1. bare Ir(111), reaction NMe2* → NMe* + CH3* (ligand's decomposition on a metal; following HNMe2 → NMe2* + H), 1.02 nm² cell: transition-state theory on r2SCAN+rVV10 log10 of the rate coefficient for crossing the barrier, in s⁻¹, at 100 °C -7.9, log10 of the rate coefficient for crossing the barrier, in s⁻¹, at 200 °C -3.4, log10 of the rate coefficient for crossing the barrier, in s⁻¹, at 300 °C -0.4, log10 of the rate coefficient for crossing the barrier, in s⁻¹, at 400 °C 1.7
2. an isolated pair of neutral Mo and Hg atoms, lowest electronic state found, spin-unrestricted: scalar-relativistic r2SCAN ⟨S²⟩ at 2.6 Å 12.01, ⟨S²⟩ at 2.8 Å 12.01
3. aluminum in place of an niobium atom in amorphous NbN, site average: r2SCAN (remark: not checked against measurements; a learned potential made the glass) formation energy of the substitutional atom, bulk Al and Nb references 1.01 eV
4. aluminum nitride (AlN) in P6₃mc, no. 186, ordered substitutional alloy with Y occupying 1/6 of the Al sites, B4 parent lattice, cell formula Al₅YN₆, cell symmetry P31m, total charge 0, tensile axis [0001], uniaxial stress conditions: HSE06 on r2SCAN geometries (remark: on a coarse k-mesh that may miss the band edges) band gap at the r2SCAN peak stress (highest occupied to lowest unoccupied level, zero if the solute adds carriers) 3.80 eV
5. CH₃CHNH* → CH₃CNH* + H* on Rh(111): harmonic transition-state theory on RPBE//rev-vdW-DF2 log10(k_f/s⁻¹) at 200 °C 9.8, log10(k_f/s⁻¹) at 300 °C 10.4, log10(k_f/s⁻¹) at 400 °C 10.8, log10(k_rev/s⁻¹) at 300 °C, per site at unit coverages 6.2, log10 of the reactive sticking coefficient at 300 °C -3.5
6. zinc-blende SiGe in F-43m, Cd on Si's site, an ordered alloy, in its lowest form at each charge: DD-r2SCAN (remark: not checked against measurements) (-/2-) CTL above the VBM 0.55 eV, pressure coefficient of ε(-1/-2) − E_V 2 meV/GPa, shift per unit pressure of the (-1/-2) trap depth measured from the conduction band edge, E_C − E_T -19 meV/GPa
7. gaseous WCl6⁺, doublet, cation of: tungsten hexachloride: ωB97X-D3(BJ) vibrational zero-point energy 0.233 eV, lowest harmonic vibrational wavenumber 52 1/cm, highest harmonic vibrational frequency 469 1/cm
8. initially bare W(110), after adsorbing 10.6 F per nm², 0.85 nm² cell: r2SCAN+rVV10 mean Bader charge before modification of surface W bonded to 1 F of the added atoms -0.07 e, q_W from Bader analysis, averaged over surface W with 1 bonded added F, after modification 0.29 e, initial mean bond distance to back-bonded W neighbours, intact bonds, for surface W that takes up 1 added F 2.717 angstrom, mean d(W–W) of intact back bonds, post-modification, surface W with 1 added F 2.702 angstrom
9. an N dangling bond (backed by three Ga) near the interface of Al2O3 on Al0.25Ga0.75N(0001), 1.0 Å into the Al0.25Ga0.75N from interface 2, the N face, (000-1), of Al0.25Ga0.75N against Al2O3, total charge +1, reaction: among the atoms of N-H + H on an anion, a step that breaks N-H and O-H and forms N-H and O-H: r2SCAN + transition-state theory with a kT/h prefactor (remark: one path at one site in one model; a more direct path may be much lower; a higher saddle may be missing; not checked against measurements) log10 k_f (k_f in s⁻¹, ZPE-corrected) at 125 °C -14.2, log10 k_f (k_f in s⁻¹, ZPE-corrected) at 400 °C -2.9, decadic logarithm of the ZPVE-corrected rate constant of the reverse reaction in s⁻¹ at 125 °C -14.2, decadic logarithm of the ZPVE-corrected rate constant of the reverse reaction in s⁻¹ at 400 °C -2.9
10. α-quartz silica in P3₂21, no. 154, interstitial Au: HSE06 (remark: a lower state may be missing; the carriers may be the host's own; a charge may not be stable; this method missed its lab check) most positive thermodynamically stable charge state 2 e
11. CH₃CH(CH₃)CH₃/RuAl(100) (Al-terminated): optB88-vdW//rev-vdW-DF2 (remark: the same calculation in rev-vdW-DF2 missed its lab check on binding energies) harmonic Gibbs free energy of adsorption at 10 Pa and 200 °C 0.63 eV, harmonic Gibbs free energy of adsorption at 10 Pa and 300 °C 0.84 eV, harmonic Gibbs free energy of adsorption at 10 Pa and 400 °C 1.05 eV
12. the aqueous cleavage of the Ge-Si bond of Ge(OSiH3)(SiH3)2-SiH3 (a cluster model of SiGe under its native oxide) by HF, 3 further explicit waters, etchant at 1 mol/L, direct path with no adduct: PBE0-D3(BJ)/SMD//B3LYP-D4 (remark: this method missed its lab check; ωB97M-V's barriers for Ge and SiGe are far above those from measured etch rates) ΔG‡ at 25 °C (maximum rise in G from the reactants or any prior minimum) 154.7 kJ/mol, decadic logarithm of the Eyring–Polanyi rate per bond in s⁻¹ at 25 °C with etchant at 1 mol dm⁻³ -14.3
13. Ga-Zn-O in the amorphous phase (Ga:Zn at. ratio 5:1), Ga atom (bonded to 5 O; 3.33 Å from the defect) at an O vacancy (charge +2; the missing O was bonded to 1 Ga and 2 Zn; nearest metals Ga at 2.3 Å, Zn at 2.9 Å, Ga at 2.9 Å, Zn at 2.9 Å and Ga at 3.3 Å): r2SCAN (remark: such values missed their lab check; a learned potential made the glass) C_Q(⁷¹Ga) 14.6 MHz, quadrupolar asymmetry parameter η_Q 0.52
14. surface dissociation step HfNCl₃* + * → HfNCl₂* + Cl* on Hf/N-terminated HfN(100): r2SCAN+rVV10//rev-vdW-DF2 (remark: this method puts whole depositions too far uphill; the program warned about an electronic state) reaction energy E_rxn, non-interacting separate adsorbates 0.43 eV
15. N vacancy near the interface of pseudomorphic Al₀.₂₅Ga₀.₇₅N on GaN(0001), 6.1 Å into Al₀.₂₅Ga₀.₇₅N from interface 1, Ga-face GaN (0001) / Al₀.₂₅Ga₀.₇₅N, mixed 1 Al, 3 Ga coordination: HSE06 (remark: one site in one model; this method missed its lab check) 69Ga isotropic hyperfine interaction at the main spin-bearing atom, charge state 0 1294.4 MHz
16. D022 Al3Ti(112) with a flat, clean surface, slab supercell with a 110 Å² surface area per side: r2SCAN + Boltzmann transport (remark: this method missed its lab check on pure metals) degree of diffuse electron scattering, 1 - p (0 when purely specular) 0.688, surface-scattering contribution to the resistivity–thickness product per surface, thick-film limit, averaged over current directions 17.37 μΩ cm nm, thickness-normalized surface resistivity contribution, Δρ·t per surface, thick film, [111̄] current direction 18.29 μΩ cm nm, thickness-normalized surface resistivity contribution, Δρ·t per surface, thick film, [11̄0] current direction 16.45 μΩ cm nm, fraction of drift momentum lost in electron scattering, 1 - p, before relaxation (0 if specular) 0.675, resistivity increase due to surface scattering times film thickness, per surface, for thick films with specularity set to zero 25.25 μΩ cm nm
17. In-Zn-O in the amorphous phase (In:Zn at. ratio 1:1), O atom (bonded to 3 In and 1 Zn; 2.95 Å from the defect) at interstitial H (charge -1; as H on metal; nearest metals In at 1.8 Å, Zn at 2.3 Å, Zn at 2.7 Å, Zn at 2.9 Å and Zn at 3.0 Å): r2SCAN (remark: such values missed their lab check; a learned potential made the glass; usually not the lowest form at this charge; includes a lasting rearrangement of the glass) ¹⁷O quadrupole coupling constant (C_Q) 3.30 MHz, quadrupolar asymmetry parameter η_Q 0.35
18. an adatom of Zr on free-standing monolayer 1T-ZrSe2: rev-vdW-DF2 (remark: depends on the cell's size; not checked against measurements) ΔH_f for q = 0 with hcp Zr as the reservoir 0.47 eV, E_f (q = 0, Zr-rich) 0.47 eV, E_f (q = 0, Se-rich) 4.37 eV
19. diamond cubic silicon, interstitial C next to a Sb substitutional, charge 0, spin 1/2, about Cs symmetry, nucleus: Sb with 4 Si at 2.57 to 2.67 Å, part of the defect, 3.29 Å from the atom with the most spin: DD-PBE0 on HSE06 geometries (remark: the isotropic part lacks core polarization) isotropic ¹²¹Sb hyperfine coupling constant 523 MHz, axial component (A∥ − A_iso)/2 of the antimony-121 hyperfine tensor -19.8 MHz
20. aluminum vacancy on the aluminum-terminated (111) face of NiAl in the CsCl structure, bulk-terminated, minimum-surface-energy termination: r2SCAN (remark: not checked against measurements; this ideal face wouldn't be stable in equilibrium) Vineyard prefactor 67 THz, magnitude of the imaginary frequency along the reaction coordinate at the barrier top 1.5 THz
21. fourth transition state in the aqueous cleavage of the Ge-O bond of GeF3-OGe(OH)3 (a cluster model of GeO2) by H3PO4, 3 further explicit waters, etchant at 1 mol/L, associative path; at this point: Ge-O breaks: ωB97M-V/SMD//B3LYP-D4 Wiberg index of the scissile Ge–O bond to the leaving group 0.13, partial charge on the central Ge from IAO population analysis 1.83 e, q_IAO(leaving O) -0.79 e
22. TiN(100) (clean surface), S atom (bonded to H and C, and to Ti of the surface) of intact adsorbed MeSH, coverage 0.86 × 10¹⁴ cm⁻²: RPBE ΔSCF on r2SCAN+rVV10 geometries (remark: not checked against measurements) core-level S 2p3/2 binding-energy shift (relative to S bonded to H and C in gaseous MeSH, after adding the adsorbate-free surface's work function) -2.54 eV
23. BC* dissociation into B* and C* on the Si-terminated NiSi₂(111) surface: optB88-vdW//rev-vdW-DF2 (remark: not checked against measurements) reaction energy E_rxn, non-interacting separate adsorbates 1.48 eV
24. hexagonal gallium nitride, Ga vacancy next to Mn replacing Ga, spin-polarized, total moment 3 μB at charge state -2 and 4 μB at charge state -3: r2SCAN configuration-coordinate difference ΔQ between the q = -2 and q = -3 equilibrium geometries 1.57 amu^½ Å, max. atomic displacement, -2/-3 0.16 angstrom